amorphous indium gallium zinc oxide with an atomic ratio of In:Ga:Zn = 1:4:1, Ga atom (bonded to 4 O at 1.83 to 1.85 Å), no defects, quench #7 by r²SCAN (remark: such values missed their lab check; a learned potential made the glass) => C_Q (e²qQ/h) of ⁷¹Ga 16.1 MHz, electric field gradient asymmetry parameter 0.21
bare (100)-oriented germanium surface with asymmetric dimers in a primitive (2×2) pattern, surface Ge atom (bonded to H and 3 Ge; 0.4 Å below the adsorbate-free surface's top heavy atom) beside the adsorbed product of the step H2S → SH* + H* (H2S dissociates at a bond to H), coverage 0.78 × 10¹⁴ cm⁻² by r2SCAN+rVV10 (remark: the product may have lower forms) => d_Ge-H 1.54 Å, shortest Ge–Ge bond 2.46 Å, d_max(Ge–Ge) 2.51 Å
interstitial Si near the interface of Si4O5N2 on Si(001), 1.6 Å into the Si from interface 1, bonded to 1 N + 1 O + 1 Si at charge +2, bonded to 2 Si at charge -1 by r²SCAN (remark: one site in one model; one charge is only metastable; the defect moves or rebonds away from this site; the same calculation in HSE06 missed its lab check) => trap energy ET − EV for the +1/0 transition, referenced to the Si valence band -0.99 eV
niobium arsenide (NbAs) (No. 109), free-standing (001) slab, 2.95 nm thick,, 20 atomic planes, different top and bottom terminations (top: Nb), ordered array of 8.3 O adatoms per nm² on the upper surface by PBEsol on rescaled r2SCAN geometries (remark: this method missed its lab check on elements' work functions) => average work function of the top and bottom surfaces 5.16 eV
the aqueous cleavage of the Si-N bond of SiF3-N(SiH3)2 (a cluster model of silicon nitride) by HF2⁻, 2 further explicit waters, etchant at 1 mol/L, associative path by DLPNO-CCSD(T)/CBS//B3LYP-D4 plus ωB97M-V/SMD solvation (remark: this method missed its lab check; the change with temperature is unreliable; ωB97M-V's Si-N barriers are far below those from measured etch rates) => lg(k/s⁻¹) per bond from Eyring theory at 80 °C and c(etchant) = 1 mol/L 5.0
Rh (No. 225), Ru randomly substituted for Rh, defect-to-lattice-site ratio 12.0:100 by r2SCAN on PBEsol geometries => rough proportion of the projected density of states (PDOS) at the Fermi energy due to rhodium 88 %, rough proportion of the projected density of states (PDOS) at the Fermi energy due to ruthenium 12 %
bare (001) surface of monoclinic HfO2, C atom (bonded to 2 H, C and Ga; one of 2 alike) of intact adsorbed GaEt3, coverage 0.95 × 10¹⁴ cm⁻² by HSE06 ΔSCF on r2SCAN+rVV10 geometries (remark: its lab check passed, but had no case like this; the surface is metastable, as it has a lower form) => EB(C 1s) (adsorbate-free surface E_vac = 0, calibrated to one experimental line) 288.91 eV
titanium nitride (TiN) (No. 225), periodically ordered alloy containing 1 Ta_Ti per 8 Ti lattice sites, neutral Ti7TaN8 cell of symmetry Fm-3m, in tension along [100], other stresses relaxed by r²SCAN => d(Ti–N) of the most stretched bond at tensile strain ε = 0% 2.112 Å, d(Ti–N) of the most stretched bond at tensile strain ε = 1% 2.138 Å, d(Ti–N) of the most stretched bond at tensile strain ε = 2.5% 2.177 Å, d(Ti–N) of the most stretched bond at tensile strain ε = 5% 2.243 Å, d(Ti–N) of the most stretched bond at tensile strain ε = 7.5% 2.310 Å, d(Ti–N) of the most stretched bond at tensile strain ε = 10% 2.381 Å
amorphous GaZnO_x (Ga/Zn = 5/1), O atom (neighbours Ga at 1.82 Å (which has 4 O), Ga at 1.89 Å (5 O), Zn at 2.02 Å (4 O); 2.53 Å from the defect) at an O vacancy holding one H (charge +1; as H on metal; the missing O was bonded to 2 Ga and 1 Zn; nearest metals Ga at 1.8 Å, Ga at 2.2 Å, Zn at 2.4 Å, Ga at 2.9 Å and Ga at 3.1 Å) by r²SCAN (remark: not checked against measurements; a learned potential made the glass; without the cell's charged background, about 0.2 eV higher per unit of positive charge; with the core hole its sign may differ) => initial-state ΔBE(O 1s) vs. the O mean in the defect-free film -0.02 eV, defect-induced initial-state shift in the O 1s binding energy of the same atom 0.21 eV
NH3* → NH2* + H* on Mo(110) precovered with 12.5 CO/nm², cell cross-section 1.12 nm^2 by optB88-vdW//rev-vdW-DF2 (remark: not checked against measurements) => ΔE of reaction with adsorbates at infinite separation 0.10 eV
α-Al2O3, Ni interstitial (Ni_i), total magnetic moment 1 μB for q = +1 and 0 μB for q = 0 by r²SCAN (remark: one vibration describes it poorly; such barriers missed their lab check, and real ones can be far lower) => electron capture barrier Eb (classical, CCD, initial charge state q = +1) 0.00 eV, Marcus barrier for electron capture in charge state +1 0.00 eV, Marcus-theory energy barrier to hole capture, initial charge 0 0.93 eV
conversion of TaBr5(g) and 5/3 (CH3)3CNH2(g) into TaN(s), 5/3 CH3C(CH2)CH3(g), 1/3 N2(g) and 5 HBr(g) by r2SCAN+rVV10//rev-vdW-DF2 (remark: this method missed its lab check, putting depositions too far uphill) => electronic energy change of the reaction, ΔE 4.24 eV, free energy of reaction, ΔGr, at 200 °C and a partial pressure of 1 bar for each gas 0.66 eV, free energy of reaction, ΔGr, at 300 °C and a partial pressure of 1 bar for each gas 0.07 eV, free energy of reaction, ΔGr, at 400 °C and a partial pressure of 1 bar for each gas -0.53 eV
Si dangling bond bonded to two Si atoms and one Ge atom near the SiO2/strained Si0.5Ge0.5(001) interface, Si0.5Ge0.5 at the in-plane lattice constant of Si, 0.8 Å into the Si0.5Ge0.5 from interface 2, total charge 0, reaction: Si-H + H2O → Si-OH + H2 by HISS + transition-state theory with a kT/h prefactor (remark: one path at one site in one model; not checked against measurements) => log10(kf/s⁻¹) with zero-point energy correction at 125 °C -3.5, log10(kf/s⁻¹) with zero-point energy correction at 400 °C 3.4, zero-point-corrected log10 of the reverse reaction rate in s⁻¹ at 125 °C -6.2, zero-point-corrected log10 of the reverse reaction rate in s⁻¹ at 400 °C 1.8
amorphous Si3N4 with 4.3 F and 4.3 NH per nm², etch step (*N)SiF3 + HF(g) + H2O(g) → *NH + H2O(g) + SiF4(g) (HF breaking the last Si-N back bond, with H2O as the proton's relay; once the site has reacted with 2 HF), at the Si that starts bonded to F at 1.57, F at 1.57, F at 1.58 and N at 1.68 Å, whose 1.68 Å bond breaks, 1.16 nm² cell by r2SCAN+rVV10 (remark: one patch of a glass that a learned potential made; one site of one small amorphous model; the reference surface relaxed to a lower form; the surface is metastable, as it has a lower form) => ΔZPE‡ (relative to the adsorbed state) 0.00 eV, ZPE correction to the transition-state energy relative to the separated reactants 0.16 eV, ΔZPE for co-adsorption of both molecules prior to reaction 0.17 eV
non-crystalline Si2N2O with functional groups at areal densities of 1.7 nm⁻² (NH2), 3.4 nm⁻² (OH) and 3.4 nm⁻² (NH), etch step (*NH)(*O)Si(OH)2 + H2O(g) + H2O(g) → (*NH)Si(OH)3 + *OH + H2O(g) (H2O breaking the Si-O back bond, with a second H2O as the proton's relay; once the site has reacted with 1 H2O), at the Si atom initially coordinated to three O at 1.62, 1.63 and 1.66 Å and one N at 1.71 Å, breaking the 1.66 Å bond, 1.18 nm² supercell by rev-vdW-DF2//r2SCAN+rVV10 (remark: r2SCAN+rVV10 missed its lab check on barriers; a higher saddle may lie on the way; its edge-sharing tetrahedra may be unusually reactive; one patch of a glass that a learned potential made; one site of one small amorphous model; the saddle covers only a later part of the step; the surface is metastable, as it has a lower form) => energy barrier from the adsorbed reactants to the transition state 2.25 eV, transition state energy ETS referenced to the free reactants 0.75 eV
amorphous indium gallium zinc oxide with an atomic ratio of In:Ga:Zn = 1:2:1, Ga atom (bonded to 4 O; 3.62 Å from the defect) at an O vacancy holding one H (charge -1; as H on metal; the missing O was bonded to 1 In, 1 Ga and 1 Zn; nearest metals Zn at 1.7 Å, Ga at 1.9 Å, In at 2.6 Å, Ga at 3.0 Å and Ga at 3.4 Å) by r²SCAN (remark: such values missed their lab check; a learned potential made the glass; it may ionize in a larger cell; metals trap two of the electrons, and in HSE06 such forms are almost never as stable as charge +1; the sign means little, as η is near 1) => C_Q (e²qQ/h) of ⁷¹Ga -11.4 MHz, electric field gradient asymmetry parameter 1
2H-AlN, Ca–S defect pair (CaAl–SN), charge +1, spin 1/2, about Cs symmetry, nucleus: Ca with 4 N at 2.16 to 2.47 Å and 1 S at 2.47 Å, part of the defect, 2.18 Å from the atom with the most spin by r2SCAN on HSE06 geometries (remark: the isotropic part lacks core polarization) => ⁴³Ca Fermi-contact hyperfine constant -5.61 MHz, anisotropic ⁴³Ca hyperfine constant b (A∥ = a + 2b) -9.86 MHz
am-InGaZnO4, Ga atom (with a share of the trapped electrons; neighbours O at 1.88, 1.95 and 2.03 Å; nearest metal Zn at 2.51 Å; 1.62 Å from the defect) at an O vacancy with one H 2.1 Å away (charge -1; as H on metal; the missing O was bonded to 1 Ga and 2 Zn; the metals nearest to the vacant site are Zn at 1.4 Å, Ga at 1.6 Å, Zn at 2.8 Å, Zn at 3.4 Å and Zn at 3.6 Å) by LAK on r2SCAN geometries (remark: such values missed their lab check; a learned potential made the glass; metals trap two of the electrons, and in HSE06 such forms are almost never as stable as charge +1) => C_Q (e²qQ/h) of ⁷¹Ga -33.3 MHz, electric field gradient asymmetry parameter 0.42
zircon-type ZrSiO4, Si-site P (PSi), total magnetic moment 1 μB for q = 0 and 0 μB for q = -1, metastable configuration at q = 0 by DD-r2SCAN (remark: one charge is never the lowest (negative U); it has rearranged away from the named sites; a lower electronic state was found; such values missed their lab check) => relaxation energy in charge state 0, from the equilibrium geometry of charge state -1 2.99 eV, relaxation energy in charge state -1, from the equilibrium geometry of charge state 0 2.29 eV
amorphous InGaO_x (In/Ga = 2/1), O atom (neighbours Ga at 1.91 Å (which has 4 O), Ga at 1.98 Å (5 O), In at 2.28 Å (6 O), In at 2.32 Å (6 O)), defect-free quenched configuration #7, spectral broadening 1 eV, measured ZnO peak used as the energy calibration standard by LAK with a full core hole on r2SCAN geometries (remark: such values missed their lab check; a learned potential made the glass) => rising-edge energy at 0.25 Mb in the O K-edge absorption spectrum 532.69 eV, normalized first moment of the O K-edge XAS spectrum over 528–548 eV 538.23 eV, energy position of peak 1 of 2 in the O K-edge X-ray absorption near-edge structure 534.6 eV, O K-edge absorption peak energy (2nd of 2 peaks) 538.9 eV
diamond (C), Li at a substitutional site (LiC), charge 0, spin 3/2, about C3v symmetry, nucleus: C with 4 C at 1.48 to 1.55 Å, 1.48 Å from the atom with the most spin, mean of 3 alike by DD-PBE0 on HSE06 geometries => ¹³C isotropic hyperfine parameter a_iso -5.57 MHz, axial component b of the carbon-13 hyperfine tensor (A∥ = a + 2b) 0.99 MHz, net unpaired spin inside the atomic Voronoi polyhedron 0.009 electrons
Y_Hf substitutional defect in the TiN(001)/m-HfO2(010)/TiN(001) heterostructure with 7.5 O/nm² in excess, in monoclinic HfO2, 3.1 Å from the outermost electrode layer at interface 1, site with 7 O nearest neighbours, areal density 9.4×10¹³ cm⁻² by r²SCAN (remark: one site in one model; includes a wider rearrangement of the stack; only its sign was checked against measurements) => shift in electron barrier height (positive if the EWF increases) 0.14 eV
amorphous InGaO_x (In/Ga = 3/1), In atom (bonded to 4 O; 2.73 Å from the defect) at an O vacancy holding two H (charge +2; as one H on metal and a hydroxyl; the missing O was bonded to 3 In and 1 Ga; nearest metals Ga at 2.0 Å, In at 2.1 Å, In at 2.2 Å, In at 2.4 Å and In at 3.6 Å) by HSE06 on r2SCAN geometries (remark: such values missed their lab check, which had only other elements; a learned potential made the glass) => C_Q (e²qQ/h) of ¹¹⁵In 206 MHz
diffusion of the interstitial B along the Σ5 (210)[001] symmetric tilt grain boundary in L12 Al3Sc by PBEsol (remark: not checked against measurements) => migration energy along [001] 0.75 eV, migration energy along [1-20] 1.26 eV, minimum migration barrier over directions, relative to the bulk value -0.89 eV, migration barrier in the easiest direction minus the bulk's, plus the segregation energy -1.85 eV
first-order saddle point on the gas-phase protolysis pathway from Ti(OH)2Cl2 + H2O to Ti(OH)3Cl + HCl, on the singlet potential energy surface by ωB97X-D3(BJ) => H-Cl distance (forming bond) 1.52 Å, Mayer bond index for the forming H-Cl bond 0.55
Cl on O's site in amorphous In-Ga-Zn oxide (In:Ga:Zn = 2:1:1) by DD-PBE0 (remark: a learned potential made the glass; not checked against measurements; a lower hop is often missed; one hop doesn't show how mobile it is) => standard deviation over sites of the lowest single-hop barrier for Cl migration, charge +1 0.69 eV
amorphous SiO2 with 4.1 OH per nm², band of the torsion of CH3 bonded to C (one mode per cell) at the reacting site after the step O-H* + SiMe3(NEt2) → O-SiMe2(NEt2)* + CH4, 1.5 nm² cell by rev-vdW-DF2 (remark: not checked against measurements; one small patch, and a learned potential made the glass; the product may have lower forms; less sure, as it couples to atoms that were held) => integrated IR absorption intensity per cell, polarised along the surface normal 0.4 km/mol
NF3 adsorbed on Si(110), with one H on each top Si atom, coverage 0.80 per nm², intact by RPBE-D3//r2SCAN+rVV10 (remark: not checked against measurements; at best metastable, as a reacted form is lower in r2SCAN+rVV10) => adsorbate binding energy Eb (more negative = stronger binding) -0.08 eV
polar orthorhombic (Pca21) Hf0.5Zr0.5O2 with La on 9.38% of the cation sites and V on 9.38% of the cation sites, relaxed lattice parameters and positions (zero stress), one Hf13Zr13La3V3O64 SQS, no configurational averaging by r²SCAN (remark: the polar phase is strongly distorted) => εr^S (static, mean) 35.2, static dielectric constant for E ∥ a (long axis), clamped cell 22.7, static dielectric constant along b at fixed strain 37.1, ε33^S (static, polar axis c) 45.9
parallel-aligned 2L GaSe under interlayer sliding from AbbA-BccB to AbbA-CaaC stacking, vertical pressure Pz = 1 GPa, site labels in bottom-up order, uppercase anions by r2SCAN+rVV10 (remark: not checked against measurements) => EDW (shear wall, FK model) 0.866 eV/nm, tensile domain wall energy (Frenkel-Kontorova model) 1.406 eV/nm, width of a tensile domain wall in the Frenkel–Kontorova model 5.81 nm
first-order saddle point in the aqueous H3O⁺ acid hydrolysis of the In-N bond of the InCl2(H2O)-NHIn(OH)2(H2O) cluster modelling InN, 3 further explicit waters, etchant at 1 mol/L, hydrolysis; at this point: In-N breaks and H transfer by ωB97M-V/SMD//B3LYP-D4 => Wiberg bond index (WBI) for the In-N bond to the departing group 0.12, charge of the central In in Knizia's intrinsic atomic orbital scheme 1.33 e, IAO charge on the leaving N -1.02 e
indium phosphide (InP) (No. 216), Si_P substitutional defect in the P core of a pure-edge Lomer dislocation, Burgers vector 1/2⟨110⟩, line along ⟨110⟩, glide plane (001), core structure: 5/7 ring, one defect per 16.7 Å of line by HSE06 on r2SCAN geometries (remark: not checked against measurements; the crystal between the cell's cores is strongly sheared) => thermodynamically stable defect charge state at the core, midgap Fermi level -1 e, thermodynamically stable defect charge state in bulk, midgap Fermi level -1 e, Fermi level above the bulk VBM at which the defect in the bulk changes between charge states 0 and -1 0.14 eV